Simulation summary

Compound, Space group, System, Method, Remark, Result
HfAgCuIn, "F-43m, cubic", "(110)-oriented surface, slab thickness = 13.8 Å", HSE06, doubtful: it includes the strain energy of another functional's geometry, γ_surf 1.27 J/m^2
RuNi3Si8, Fmmm, -, vdW-DF-cx, -, average DOS within approximately ±0.4 eV of the Fermi level 0.228 states/eV per atom
Ni3InSnSe2, "R-3m, rhombohedral", "tellurium dopant on a selenium site, substitution level 1/8", LAK, doubtful: it includes the strain energy of another functional's geometry, energy of substitution 0.87 eV
Pd3AgZn, "C2/m, monoclinic", -, PBEsol, -, average volume per atom 14.6 A^3/atom
CaFAt, "P4/nmm, tetragonal", -, rVV10, -, bulk modulus B 28 GPa
ZnWN2, "P63mc, hexagonal", -, MACE-MPA-0 (machine-learned potential), -, formation enthalpy -0.25 eV per atom
Np2NSb, "R-3m, rhombohedral", "(11-20)-oriented surface, slab thickness = 8.3 Å", LDA, doubtful: the result may have an error that comes from the set-up or the analysis, largest single-site spin moment (m_max) 3.020 μ_B
TiVO4, "Imm2, orthorhombic", "(010)-oriented surface, slab thickness = 3.8 Å", PBEsol, -, avg. NN distance r_NN 1.797 Å; film thickness t from the outermost nuclear positions 2.221 Å; shortest interatomic distance 1.700 Å
Co4N, Pm-3m, "Sb substituting for Co (12-fold site), 1 in 28", r2SCAN, -, lattice parameter a 3.728 Å; avg. dopant–NN distance (12 neighbors) 2.685 Å; volume change per atom 1.879 %
As2Se3, -, "silicon dopant on an arsenic site (6-fold site) in a sheet, with 6.25% silicon", HSE06, doubtful, cell spin magnetic moment 1 μ_B
Fe2PdNi, "I4/mmm, tetragonal", "(100)-oriented surface, slab thickness = 7.2 Å", rMS-RPBEl, -, magnetization M 1.78 μB/atom
corundum-type Ti2O3, "R-3c, rhombohedral", "hafnium dopant on a titanium site, substitution level 1/16", r2SCAN, "doubtful: the average over energy may be far from the value at the Fermi level itself, and can even change the other way", average DOS within approximately ±0.4 eV of the Fermi level 0.546 states/eV per atom
Ca2Au2PSb, "P3m1, trigonal", "(11-20)-oriented surface, slab thickness = 8.9 Å", vdW-DF3-opt2, -, calculated bandgap energy 0.62 eV
AgCu6, "I4/mmm, tetragonal", "gold dopant on a silver site, substitution level 1/5", HSE06, -, energy of substitution -0.35 eV
Ti2Si, "P63/mmc, hexagonal", "(10-10)-oriented surface, slab thickness = 3.8 Å", PBEsol, -, work function φ 4.00 eV
CsRbTe3, "Cc, monoclinic", "arsenic dopant on a tellurium site (5-fold site), substitution level 1/18", PET-OMat-S (machine-learned potential), -, energy of substitution 0.63 eV
Nb3C2, "P4/mbm, tetragonal", -, PBEsol, -, average volume per atom 11.8 A^3/atom
HgZn2SSe2, "I-4m2, tetragonal", "(100)-oriented surface, slab thickness = 4.0 Å", HSE06, -, E_vac − E_VBM 5.85 eV
Mo2PtC, "P-3m1, trigonal", -, HSE06, doubtful: it includes the strain energy of another functional's geometry, formation enthalpy -0.16 eV per atom
ScNiP, Pnma, "(001) surface, 10.5 Å film", r2SCAN, -, average DOS within approximately ±0.2 eV of the Fermi level 0.531 states/eV per atom
K2ScTlI6, "R3, rhombohedral", "bromine dopant on an iodine site (site 2 of 2), substitution level 1/24", SG4, -, energy of substitution -0.50 eV
Sr2CdTeO6, "C2/m, monoclinic", "(010)-oriented surface, slab thickness = 5.7 Å", HSE06, -, E_vac − E_VBM 6.70 eV
SrPdRuGe2, I-4m2, "(100) surface, 8.4 Å film", PBEsol, -, average DOS within approximately ±0.2 eV of the Fermi level 0.468 states/eV per atom
Cu2HgSiS4, Pmn21, "Ge substituting for Hg, 1 in 4", MACE-MPA-0 (machine-learned potential), -, energy of substitution 0.29 eV